diamond cubic silicon (Fd-3m, No. 227), Se-Sn pair (Se_Si–Sn_Si), charge +2, atom: Se with 3 Si at 2.48 Å and 1 Sn at 2.74 Å, part of the defect by r2SCAN ΔSCF (remark: such values missed their lab check, which had only other elements; one k-point can split like atoms by about 0.3 eV) => initial-state term of ΔE_B(Se 3d) (reference: Se on the Si site, defect charge 0) 1.04 eV